Simulation summary

| Formula | Space group | System | Functional | Remark | Net magnetic moment [μB per atom] |
|---|---|---|---|---|---|
| MnPt2Ni9 | - | slab cut parallel to the (0001) plane, about 12 Å thick ({111} on the underlying cubic axes), with Co for the outermost Ni | HISS | - | 1.33 |
| cubic Mn4FeRu3Ni4Ga4 | P-43m, cubic | - | r2SCAN meta-GGA | - | 1.03 |
| tetragonal Tl2MnSiSe4(100) slab | I-42m, tetragonal | 11.9 Å film | DFT (PBEsol) | not the ground state | 0.62 |
| Mn2Pt5Zn | - | (100) film, about 8 Å thick ({110} on the underlying cubic axes) | DFT (PBEsol) | - | 1.09 |
| tetragonal Co11Pb3Si2 | P4/mmm, tetragonal | - | DFT-LDA | - | 0.50 |
| M-type GdTaO4 | C2/c | (010) surface, 16.5 Å film | EV93 | - | 1.17 |
| tetragonal CeAu4Zn2 | I4/mmm, tetragonal | - | r2SCAN meta-GGA | - | 0.13 |
| V3PO7 | R3m | (11-20) surface, 4.0 Å film | DFT (PBEsol) | - | 0.55 |
| monoclinic LiCrBr4 | P2/m, monoclinic | atomically thin sheet, 3 layers | rVV10 | - | 0.50 |
| BaMnRuP2 | I-4m2 | - | rMS-RPBEl | - | 0.39 |
| monoclinic VSn2S5Se | Cm, monoclinic | atomically thin sheet, 2 layers | HSE06+D3(BJ) | - | 0.11 |
| tetragonal Fe3CoPt4(110) slab | P4/mmm, tetragonal | 7.6 Å film | HISS | doubtful: the cells may be in different spin or electronic states, so their differences needn't come from the stated change | 1.75 |
| trigonal NaTl2CrCl6(10-10) slab | P-3m1, trigonal | 17.9 Å film | HSE12s | - | 0.30 |
| cubic MoMn2Ga(110) slab | Fm-3m, cubic | 4.1 Å film | r2SCAN meta-GGA | doubtful | 1.45 |
| CsFeGaF6 | P312 | (11-20) surface, 10.8 Å film | DFT (PBEsol) | - | 0.44 |
| cubic TiVRuSn | F-43m, cubic | - | r2SCAN meta-GGA | - | 0.75 |